ZrTi2V6Mn3 in Immm / PBEsol / electronic density of states near the Fermi level (within about 0.4 eV) 1.040 states/eV per atom / polycrystalline shear modulus in the Voigt-Reuss-Hill approximation 50.83 GPa / Young's modulus (Voigt–Reuss–Hill average) 139.8 GPa / frequency of the highest optical mode at Γ in the computed cell 305.9 cm-1 / formation energy referenced to the Immm phases of TiV2Mn and ZrV2Mn 3.284 meV atom⁻¹ / Poisson's ratio (Hill) 0.376
NbK2Br2I4 in C2/m, monoclinic / PBEsol / electronic density of states near the Fermi level (within about 0.4 eV) 0.729 states/eV per atom
Al4In3AuBa2 in P-4m2, tetragonal, silicon replacing indium (Si_In) (4-fold site), Si doping level: 6.67% / vdW-DF3-opt1 / electronic density of states near the Fermi level (within about 0.4 eV) 0.392 states/eV per atom
SnIn3 in I4/mmm, tetragonal, antimony replacing tin (Sb_Sn), substitution level 1/8 / r2SCAN+rVV10 (remark: doubtful) / electronic density of states near the Fermi level (within about 0.4 eV) 0.396 states/eV per atom
TaCs2Cl4I2 in I4/mmm, tetragonal / r²SCAN (remark: doubtful: a missing or small moment may come from starting with too little spin, or none) / electronic density of states near the Fermi level (within about 0.4 eV) 0.745 states/eV per atom
TiSi2 in P3_212, trigonal, manganese replacing titanium (Mn_Ti), substitution level 1/9 / HISS / electronic density of states near the Fermi level (within about 0.4 eV) 0.261 states/eV per atom
Ni2Au3CuSn6 in P-3m1, neutral Cu-on-Au antisite (next to 1 Cu, 1 Ni and 6 Sn), 36-atom cell / MGGAC / electronic density of states near the Fermi level (within about 0.4 eV) 0.372 states/eV per atom
Hf2Ge in I4/mcm, tetragonal, nickel replacing germanium (Ni_Ge), substitution level 1/8 / PBEsol / electronic density of states near the Fermi level (within about 0.4 eV) 0.675 states/eV per atom
Hf4C2SbAs in P-6m2, hexagonal, zirconium replacing hafnium (Zr_Hf) (site 1 of 2), substitution level 1/16 / PBEsol / electronic density of states near the Fermi level (within about 0.4 eV) 0.418 states/eV per atom
ordered YGa1.5Al1.5 in Pmmm, orthorhombic, neutral aluminum antisite on the yttrium site (Al_Y), 32-atom supercell / HSE06 / electronic density of states near the Fermi level (within about 0.4 eV) 0.314 states/eV per atom
ordered TaW0.5Mo0.5Se4 in P1, triclinic / TM / electronic density of states near the Fermi level (within about 0.4 eV) 0.494 states/eV per atom
Ga2Ir4ScMg in P4/mmm, tetragonal, neutral magnesium vacancy (V_Mg), 32-atom supercell / HISS / electronic density of states near the Fermi level (within about 0.4 eV) 0.208 states/eV per atom
GaNi3Ca2Si4 in P-4m2, tetragonal, scandium replacing calcium (Sc_Ca), substitution level 1/8 / PBEsol / electronic density of states near the Fermi level (within about 0.4 eV) 0.386 states/eV per atom
Cu3Au13 in Amm2, orthorhombic, mercury replacing gold (Hg_Au) (site 4 of 7), substitution level 1/26 / HISS / electronic density of states near the Fermi level (within about 0.4 eV) 0.214 states/eV per atom
Al2AuBaGe in I4mm, tetragonal, antimony replacing germanium (Sb_Ge), substitution level 1/5 / optB88-vdW / electronic density of states near the Fermi level (within about 0.4 eV) 0.320 states/eV per atom
V2Nb3HfN6 in P3m1, trigonal, zirconium replacing hafnium (Zr_Hf), substitution level 1/4 / HSE06 / electronic density of states near the Fermi level (within about 0.4 eV) 0.200 states/eV per atom